Compound	Space group	Case	Method	Result
GaAl<sub>7</sub>N<sub>8</sub>	#8	Ir-for-Ga substitution (Ir<sub>Ga</sub>), chemically ordered alloy	DD-RSH-CAM	distance from the Ir atom to its nearest neighbour, N (charge +2) 1.90 Å; displacement of the Ir atom from the lattice site (charge +2) 0.14 Å; distance from the Ir atom to its nearest neighbour, N (charge +1) 1.98 Å; displacement of the Ir atom from the lattice site (charge +1) 0.17 Å; distance from the Ir atom to its nearest neighbour, N (charge 0) 2.04 Å; displacement of the Ir atom from the lattice site (charge 0) 0.10 Å
Al<sub>7</sub>BN<sub>8</sub>	#8	Ir-for-Al substitution (Ir<sub>Al</sub>), alloy with ordered site occupancy, 4b crystallographic site with 4 adjacent nitrogen atoms, 1.90 Å away on average	DD-RSH-CAM	distance from the Ir atom to its nearest neighbour, N (charge +1) 1.94 Å; displacement of the Ir atom from the lattice site (charge +1) 0.23 Å; distance from the Ir atom to its nearest neighbour, N (charge 0) 2.05 Å; displacement of the Ir atom from the lattice site (charge 0) 0.25 Å; distance from the Ir atom to its nearest neighbour, N (charge -1) 2.07 Å; displacement of the Ir atom from the lattice site (charge -1) 0.38 Å